Calculated properties

| Crystal | System | Functional | Result |
|---|---|---|---|
| (101)-oriented alpha-cristobalite SiO2 with a silanol number of 4.9 OH/nm2 (all single silanols) | reaction O-Ta(NMe2)4* + H2S → O-Ta(NMe2)3(SH)* + HNMe2 (co-reactant's ligand exchange; following O-H* + Ta(NMe2)5 → O-Ta(NMe2)4* + HNMe2; the grafted Ta is bonded to one O of the surface), 1.63 nm² cell | r²SCAN+rVV10 | TS bond length of the new H-N bond 1.52 Å; TS bond length of the new Ta-S bond 4.28 Å; TS bond length of the scissile S-H bond 1.50 Å; TS bond length of the scissile Ta-N bond 2.11 Å; lower bound for the imaginary frequency ν‡ at the saddle point 262 cm^-1 |
| β-Si3N4(0001) functionalized with 6.0 NH2 and 6.0 NH per square nanometer | reaction N-SiH2(NEt2)* + N2H4 → N-SiH2(NHNH2)* + HNEt2 (co-reactant's ligand exchange; following N-H* + SiH2(NEt2)2 → N-SiH2(NEt2)* + HNEt2; the grafted Si is bonded to one NH of the surface), 1.50 nm² cell | r²SCAN+rVV10 | TS bond length of the new H-N bond 1.23 Å; TS bond length of the new Si-N bond 2.06 Å; TS bond length of the scissile N-H bond 1.37 Å; TS bond length of the scissile Si-N bond 1.90 Å; lower bound for the imaginary frequency ν‡ at the saddle point 1156 cm^-1 |